Calculated properties

HfV2P (Cmcm) / DFT (PBEsol) / density of states N(E) averaged over approximately EF ± 0.2 eV: 0.496 states/eV per atom / Hill-averaged shear modulus GH: 114.7 GPa / Hill-averaged Young's modulus: 286.2 GPa / ν (Hill average): 0.247 / longitudinal wave velocity of the polycrystalline aggregate: 6.196 km s⁻¹ / transverse elastic wave velocity in the polycrystal: 3.591 km s⁻¹